Computed values

rhombohedral Ba<sub>6</sub>RhPt<sub>2</sub>Au in R3
functional: r2SCAN
K<sub>0</sub>: 26 GPa

orthorhombic Co<sub>3</sub>Ni<sub>5</sub> in Cmmm
functional: r2SCAN
K<sub>0</sub>: 218 GPa

AuCu3-type YSn<sub>3</sub>
functional: r2SCAN
reflectivity at 450 nm: 70 %
reflectivity at 550 nm: 73 %
reflectivity at 633 nm: 72 %
reflectivity at 650 nm: 74 %

tetragonal La<sub>2</sub>MgNi<sub>4</sub>Sb<sub>3</sub> in P-4m2
functional: r2SCAN
reflectivity at 450 nm: 39 %
reflectivity at 550 nm: 47 %
reflectivity at 633 nm: 45 %
reflectivity at 650 nm: 44 %

rhombohedral AuScS<sub>2</sub> in R3m
functional: r2SCAN shifted to the HSE06 gap
calculated offset of the absorption onset above the band gap: 0.91 eV
direct absorption onset at α = 10 μm⁻¹: 2.47 eV
coefficient of direct absorption for 589 nm light: 0.00 per μm
photovoltaic efficiency limit of a 0.5 μm film from direct optical transitions: 7.9 %

rhombohedral Sr<sub>2</sub>RhSi in R3m
functional: r2SCAN+rVV10
V<sub>zz</sub> at the Rh nucleus: 7.00 ×10²¹ V/m²
electric field gradient asymmetry η at the rhodium nucleus: 0.00
V<sub>zz</sub> at the Si nucleus: 4.05 ×10²¹ V/m²
electric field gradient asymmetry η at the silicon nucleus: 0.00

CsMgMoCl6 in P312
functional: r2SCAN+U+rVV10 shifted to the HSE06 gap
RI at 589 nm (polarization ⊥ c): 1.76
refractive index at 589 nm for light polarized along c: 1.75

trigonal WMoBe<sub>4</sub> in P-3m1
functional: r2SCAN
density of states at the Fermi energy including spin-orbit interaction: 0.30 per eV per atom

PrCu3Ru4O12 in Im-3
functional: r2SCAN
Weiss constant θ without 4f-electron moments: 243 K

triclinic SbI<sub>3</sub>Cl<sub>8</sub> in P-1, 121Sb Mössbauer spectrum
functional: r2SCAN+rVV10
Sb Mössbauer shift δ (w.r.t. InSb): 4.34 mm/s
Sb quadrupole coupling constant: -4.50 mm/s
V<sub>zz</sub> at the Sb nucleus: 10.3 ×10²¹ V/m²
electric field gradient asymmetry η at the antimony nucleus: 0.42

monoclinic Ca<sub>4</sub>RhAg in C2/c
functional: r2SCAN
width of the energy range where the principal components of Re ε differ in sign: 0.00 eV
mean ε2 over 800–2500 nm (interband only, no Drude term): 34

monoclinic Tl<sub>3</sub>Pb<sub>2</sub>NpS<sub>6</sub> in C2/m
functional: r2SCAN+rVV10
energy above hull (E<sub>hull</sub>): 22 meV/atom
E<sub>coh</sub>: 3.91 eV per atom
mass density: 7.45 g/cc
formation energy with SOC: -0.786 eV per atom

Mg2GaBi in P4/mmm
functional: r2SCAN
ρλ along the worst axis: 11.6 ×10⁻¹⁶ Ω m²

monoclinic BiRhSe in P2<sub>1</sub>/c
functional: r2SCAN
closest Rh–Se contact distance: 2.52 Å
closest Bi–Rh contact distance: 2.68 Å

tetragonal ZnGaSn<sub>2</sub> in P4/mmm
functional: r2SCAN
magnitude of the Ga quadrupole coupling constant: 10.2 MHz
highest Ga NQR frequency: 5.11 MHz
V<sub>zz</sub> at the Sn nucleus: -2.96 ×10²¹ V/m²
electric field gradient asymmetry η at the tin nucleus: 0.18

Pt15Zn4Sn in P4/mmm
functional: r2SCAN
⟨V<sub>Bader</sub>⟩(Pt): 16.6 Å3
⟨V<sub>Bader</sub>⟩(Zn): 9.7 Å3
⟨V<sub>Bader</sub>⟩(Sn): 13.3 Å3

tetragonal TiPdZn in P4/nmm
functional: r2SCAN
Drude plasma frequency: 4.97 eV
r.m.s. Fermi speed: 5.15 ×10⁵ m/s
ρλ: 11.3 ×10⁻¹⁶ Ω m²
minimum plasma energy ħω_p: 3.42 eV
largest intraband plasma frequency: 5.58 eV
product of bulk resistivity and mean free path (ρ<sub>0λ</sub>) along the optimal axis: 9.33 ×10⁻¹⁶ Ω m²

monoclinic Ba<sub>4</sub>AgAu<sub>3</sub> in Pm
functional: r2SCAN
Ba 5d partial density of states at the Fermi level per eV per Ba atom: 0.85
Ag 4d partial density of states at the Fermi level per eV per Ag atom: 0.021
Au 5d partial density of states at the Fermi level per eV per Au atom: 0.034

C12H14I6N2 in P-1
functional: r2SCAN+rVV10 shifted to the HSE06 gap
calculated offset of the absorption onset above the band gap: 0.24 eV
direct absorption onset at α = 10 μm⁻¹: 2.71 eV
coefficient of direct absorption for 589 nm light: 0.24 per μm
photovoltaic efficiency limit of a 0.5 μm film from direct optical transitions: 16.2 %

RbGdMnSe3 in Cmcm
functional: r2SCAN+rVV10 shifted to the HSE06 gap
direct absorption onset at α = 1 μm⁻¹: 3.15 eV
calculated offset of the absorption onset above the band gap: 0.24 eV
direct absorption onset at α = 10 μm⁻¹: 3.39 eV
coefficient of direct absorption for 589 nm light: 0.00 per μm
photovoltaic efficiency limit of a 0.5 μm film from direct optical transitions: 3.1 %

rhombohedral YNb<sub>2</sub>Co<sub>9</sub> in R-3m
functional: r2SCAN
number of 4d electrons per yttrium atom in filled states: 2.4
centroid of the occupied Y 4d PDOS (E<sub>F</sub> = 0): -2.89 eV
number of 4d electrons per niobium atom in filled states: 4.4
centroid of the occupied Nb 4d PDOS (E<sub>F</sub> = 0): -2.32 eV
number of 3d electrons per cobalt atom in filled states: 7.7
centroid of the occupied Co 3d PDOS (E<sub>F</sub> = 0): -2.78 eV

Mg2CoTa2O8 in C2/c
functional: r2SCAN+U
E<sub>f</sub>: -2.89 eV per atom

orthorhombic PtCu<sub>2</sub>Al<sub>6</sub> in Immm
functional: r2SCAN
E<sub>f</sub>: -0.47 eV per atom

LaZn5 in P6/mmm
functional: r2SCAN
remark: metallic, and in good metals electrons carry most of the heat
electronic heat conductivity λ<sub>e</sub> at 300 K by the Wiedemann–Franz–Lorenz law: 24 W/m-K
bulk/shear modulus ratio: 2.03
speed of sound (longitudinal): 4.32 km s⁻¹
shear sound velocity: 2.36 km s⁻¹
mean sound speed: 2.63 km s⁻¹
Debye temperature: 299 K
κ<sub>ph</sub>,min: 0.74 W/m-K